DFT results

| compound | symmetry | system | theory | remark | result |
|---|---|---|---|---|---|
| MoO$_{5}$P | #15 | at 4 GPa | N12 | - | highest spin moment of any atom 0.829 μ_B |
| Cd$_{2}$HgSe$_{4}$Zn | #44 | - | HSE06 hybrid DFT | - | V/N 28 Å^3/atom |
| Ge$_{2}$SeTe | #31 | (010) plane strained biaxially by +2.4% | r2SCAN+rVV10 | - | length of lattice vector a 4.071 angstrom; b 11.25 angstrom; lattice parameter c 4.734 angstrom; density ρ 5.391 g cm⁻³; mean distance to the closest neighbouring atom 2.640 angstrom; smallest first-neighbour distance of germanium 2.535 angstrom |
| Ca2CuF8 | C2/m | - | GGA-PBEsol | - | V/N 13 Å^3/atom |
| AlGaN$_{2}$ | #156 | at 3 GPa | r2SCAN meta-GGA | - | computed minimum direct band gap 3.490 eV |
| O$_{6}$PtSbTl | #149 | - | MACE-MPA-0 (machine-learned potential) | - | compression modulus 92 GPa |
| Ga$_{2}$STi$_{6}$ | #225 | - | HSE06 hybrid DFT | - | Hill-averaged shear modulus G$_{H}$ 60.62 GPa; Hill-averaged Young's modulus 157.0 GPa; elastic stiffness c11 193.1 GPa; elastic stiffness c12 94.51 GPa; elastic stiffness c44 69.58 GPa; Poisson's ratio (Hill) 0.295 |
| GePdS$_{4}$ | #10 | - | optPBE-vdW | doubtful: it includes the strain energy of another functional's geometry | formation energy -0.3 eV atom⁻¹ |
| Cu$_{3}$Ti$_{2}$ | #139 | - | HSE06 hybrid DFT | - | magnetization M 0.3 μB per atom |
| GeTa4C4Sn | I-4, tetragonal | - | revTPSS | doubtful: it includes the strain energy of another functional's geometry | formation energy 0.4 eV atom⁻¹ |
| OZr$_{3}$ | #167 | uniaxial [11$\bar{2}$0] strain of +0.75% | DFT-LDA | - | near-Fermi-level density of states (DOS, window half-width ≈ 0.2 eV) 0.444 states/eV per atom; strain energy per atom 0.431 meV/atom; axial stress under uniaxial loading (tensile positive) 1.026 GPa |
| Nb$_{4}$Zn | #69 | - | MACE-MPA-0 (machine-learned potential) | - | Hill-averaged shear modulus G$_{H}$ 41.04 GPa; Hill-averaged Young's modulus 113.7 GPa; Poisson's ratio (Hill) 0.385; longitudinal wave speed c$_{L}$ in a polycrystal 5.146 km/s; polycrystalline shear wave velocity 2.223 km/s; Debye temperature Θ$_{D}$ from the average sound velocity 288.1 K |
| GeHf$_{2}$ | #140 | (110) plane strained biaxially by +1.6% | DFT-LDA | doubtful | near-Fermi-level density of states (DOS, window half-width ≈ 0.2 eV) 0.415 states/eV per atom |
| S$_{2}$Sc$_{2}$Se | #166 | - | rev-vdW-DF2 | - | elastic stiffness c13 12.83 GPa; elastic stiffness c33 43.69 GPa; elastic stiffness c44 10.02 GPa; Poisson's ratio (Hill) 0.257 |
| Hg$_{2}$Mg$_{2}$S$_{3}$Te | #99 | in the Hg$_{2}$Cd$_{2}$S$_{3}$Te lattice | HSE06 hybrid DFT | - | near-Fermi-level density of states (DOS, window half-width ≈ 0.2 eV) 0.111 states/eV per atom |
| PbSn2Se3 | Immm | +2.25% biaxial strain in the (001) plane | GGA-PBEsol | - | computed band-gap energy 0.0 eV |